disordered RuO2 layer on Ru(0001), with 3.8 OH per nm² (a model of ruthenium's native oxide), acetylacetone (enol) adsorbed, 1.57 nm² cell; r2SCAN+rVV10 (remark: one patch of a glass that a learned potential made); supercell dipole moment change due to adsorption, positive when the positive end points to the vacuum: 0.73 e Å; work function change ΔΦ on adsorption: -0.83 eV; zero-point vibrational energy correction to E_ads: 0.07 eV; harmonic adsorption entropy at 250 °C and 1 bar: -205 J/(mol K)
Al3Ti(110)-Al surface carrying an atomic Ti adlayer, surface cell area 1.4 nm²; rev-vdW-DF2 (remark: lies above a mixture of thinner and denser layers in rev-vdW-DF2); work function of the adsorbate-covered surface at 5.7 per nm²: 3.89 eV; mean net charge per adsorbate from Bader analysis, coverage 5.7 per nm²: 0.40 e; work function of the adsorbate-covered surface at 8.6 per nm²: 4.00 eV; mean net charge per adsorbate from Bader analysis, coverage 8.6 per nm²: 0.24 e